Simulation summary

[r2SCAN] Au5SnGe in P4/mmm: interband ε2 (0.5 eV) = 58, interband ε2 (0.75 eV) = 52, interband ε2 (1 eV) = 43, interband ε2 (1.25 eV) = 32, interband ε2 (1.5 eV) = 30, interband ε2 (2 eV) = 21
[r2SCAN] Ni₇Ga₂Ge₂ in P-6m2, no. 187: field gradient Vzz (Ge) = 14.1 ×10²¹ V/m², field gradient's asymmetry (Ge) = 0.00, quadrupole coupling size (Ge) = 66.9 MHz, highest NQR line (Ge) = 11.2 MHz
[r2SCAN+rVV10 shifted to the HSE06 gap] Rb₃NaPa₂Te₆ in C2/m, no. 12: refractive index at long wavelengths = 2.24, electronic permittivity = 5.01, refractive index at 589 nm = 2.36, birefringence at long wavelengths = 0.108, birefringence at 589 nm = 0.145, onset of direct absorption at 1 per μm = 2.92 eV
[r2SCAN] Y₂FePt₄Si₃ in P-4m2, no. 115: electrons per atom (filled shells, Y 4d) = 2.1, band centre from the Fermi level (filled shells, Y 4d) = -2.81 eV, electrons per atom (filled shells, Fe 3d) = 6.6, band centre from the Fermi level (filled shells, Fe 3d) = -3.17 eV, electrons per atom (filled shells, Pt 5d) = 9.0, band centre from the Fermi level (filled shells, Pt 5d) = -4.41 eV